Crystal  Case  Method  Remark  Thermodynamic transition level ε(0/-1) relative to the 4H-SiC valence band maximum [eV]
extra O atom at the dangling bond of a C atom bound to three Si atoms near the interface of SiO2 on the (0001) and (000-1) faces of 4H-SiC  depth 0.9 Å in the 4H-SiC, SiO2 on C-face (000-1), interface 2  HISS  one site in one model; a lower structure may be missing; the passivant also bonds to other atoms; the same calculation in HSE06 missed its lab check  2.18